First-principles data

crystal & symmetry & case & method & remark & result \\
\hline
NbOI$_{2}$ (niobium oxide diiodide) & C2, no. 5 & - & r2SCAN+rVV10 & - & E$_{f}$ -1.47 eV per atom \\
Rb$_{2}$SrP$_{2}$O$_{7}$ & C2/c, no. 15 & - & r2SCAN meta-GGA & - & specific heat capacity at constant volume c$_{V}$ (T = 298 K) 0.495 J/(g K) \\
SrCaZnAsP & Cmc2$_{1}$, no. 36 & - & r2SCAN meta-GGA & without LO-TO splitting & highest-frequency Γ mode without LO–TO splitting 279 cm-1 \\
MgMn(SeO$_{4}$)$_{2}$ & I$\bar{4}$m2, no. 119 & - & r2SCAN+U & - & avg. on-site spring constant k of Mg 69 N/m; avg. on-site spring constant k of Mn 114 N/m; avg. on-site spring constant k of Se 946 N/m; avg. on-site spring constant k of O 266 N/m \\
NdCrS$_{3}$ & Pnma, no. 62 & 300 K & r2SCAN meta-GGA & - & frequency at which the normalised accumulated lattice thermal conductivity for 100 nm crystallites reaches 50% 84 cm-1; frequency at which the normalised accumulated lattice thermal conductivity for 100 nm crystallites reaches 90% 209 cm-1 \\
Ba$_{2}$CaB$_{6}$O$_{12}$ & R$\bar{3}$c, no. 167 & 300 K & r2SCAN meta-GGA & - & frequency at which the normalised accumulated lattice thermal conductivity for 100 nm crystallites reaches 50% 50 cm-1; frequency at which the normalised accumulated lattice thermal conductivity for 100 nm crystallites reaches 90% 129 cm-1 \\
Pb$_{2}$SiS$_{4}$ (lead thiosilicate) & P2$_{1}$/c, no. 14 & - & r2SCAN meta-GGA & - & electron Fröhlich coupling constant 2.70; electron polaron binding energy 55 meV; polaron mass for electrons 1.2 m₀; hole polaron coupling constant (Froehlich alpha) 5.07; stabilisation energy of the hole polaron 108 meV; mean polar LO phonon energy 20 meV \\
neodymium aluminate perovskite & R$\bar{3}$c, no. 167 & - & r2SCAN meta-GGA & - & √⟨u_c²⟩ of Nd at 298 K 0.066 Å; root-mean-square displacement of neodymium perpendicular to the c axis at 298 K 0.062 Å; √⟨u_c²⟩ of Al at 298 K 0.054 Å; root-mean-square displacement of aluminum perpendicular to the c axis at 298 K 0.055 Å; √⟨u_c²⟩ of O at 298 K 0.076 Å; root-mean-square displacement of oxygen perpendicular to the c axis at 298 K 0.071 Å \\
Er$_{4}$YAl$_{15}$ & R$\bar{3}$m, no. 166 & - & r2SCAN meta-GGA & - & electrical resistivity at 300 K 18.0 micro-ohm cm \\
Ba$_{3}$As$_{14}$ & P2$_{1}$/c, no. 14 & - & r2SCAN and r2SCAN+rVV10 & - & static relative permittivity 15.1 \\
NbV$_{3}$O$_{10}$ & P$\bar{4}$m2, no. 115 & electrons & HSE06 with spin–orbit coupling & - & absolute Seebeck coefficient S(T = 900 K) at doping level N = 1e+18 cm⁻³ -742 μV K⁻¹; absolute Seebeck coefficient S(T = 900 K) at doping level N = 1e+19 cm⁻³ -544 μV K⁻¹; absolute Seebeck coefficient S(T = 900 K) at doping level N = 1e+20 cm⁻³ -345 μV K⁻¹; absolute Seebeck coefficient S(T = 900 K) at doping level N = 1e+21 cm⁻³ -149 μV K⁻¹ \\
ThAgPO & P4/nmm & - & r2SCAN meta-GGA & - & static relative permittivity 40.1 \\